Formula; Symmetry; System; Functional; Remark; Result
NiPt2; I4/mmm; (001) surface, 22.0 Å thick film; r²SCAN; -; work function φ 5.48 eV
In4GaNAs4; I-4; neutral In-on-As antisite, 30-atom cell; r²SCAN; -; "mean outward NN displacement Δr around the defect 0.124 Å; largest host-atom relaxation distance 0.275 Å"
In6S3Se2Te; P3m1; substitutional phosphorus on the sulfur site (P_S) (site 2 of 3), site fraction 1/9; SevenNet-0 (machine-learned potential); doubtful: it includes the strain energy of another functional's geometry; ΔE_sub 1.26 eV
In3CuAl3Ge2; P-62m; -; PBEsol+D3(BJ); -; calculated Eg 0.00 eV
NbSbTi2; -; thin (110)-oriented layer, thickness ≈ 10 Å, indices referred to the ordered cell; HSE06; -; calculated Eg 0.00 eV
La2MgY; C2/m; substitutional tin on the magnesium site (Sn_Mg), site fraction 1/8; HISS; -; mean density of states in a window of roughly ±0.4 eV centred on EF 0.993 states/eV per atom
Mg2V2O7; C2/c; neutral V vacancy, 44-atom cell; HSE06; -; "calculated maximum gap around the Fermi energy 2.670 eV; calculated ε(lowest unoccupied) − ε(highest occupied) 2.670 eV; total spin moment per cell 1 Bohr magnetons; maximum local spin moment 0.362 Bohr magnetons"
AlCu6Y2; P-3m1; -; r²SCAN+SOC; doubtful: it includes the strain energy of another functional's geometry; ΔEf -0.25 eV atom⁻¹
Nb2ReSe8W; Pmm2; -; rVV10; -; "mean density of states in a window of roughly ±0.4 eV centred on EF 0.545 states/eV per atom; maximum local spin moment 0.000 Bohr magnetons"
Ag6AlMg; P-6m2; neutral silver vacancy defect (v_Ag) (site 1 of 2), 24 atoms per supercell, pure elements as reference; r²SCAN+rVV10; doubtful: it includes the strain energy of another functional's geometry; formation enthalpy 0.93 eV
F6SrZn2; P-31m; neutral fluorine vacancy defect (v_F), periodic cell with 27 atoms; r²SCAN+D4; -; "calculated maximum gap around the Fermi energy 3.030 eV; calculated ε(lowest unoccupied) − ε(highest occupied) 0.719 eV"
ClF3PdRb2; Amm2; (110) surface, 7.1 Å thick film; HISS; -; calculated Eg 5.12 eV
CoIn2; Fddd; (010) surface, 4.7 Å thick film; HSE06; doubtful; work function φ 4.11 eV
CdTe; Pbca; (100) surface, 7.8 Å thick film; LDA; doubtful: it includes the strain energy of another functional's geometry; surface energy σ 0.14 J m⁻²
InP; -; substitutional selenium on the indium site (Se_In), site fraction 1/16; r²SCAN; -; "total spin moment per cell 1 Bohr magnetons; maximum local spin moment 0.232 Bohr magnetons"
Sc3Hf5N8; R-3m; neutral Sc vacancy, 32-atom cell; HSE06; -; mean density of states in a window of roughly ±0.4 eV centred on EF 0.167 states/eV per atom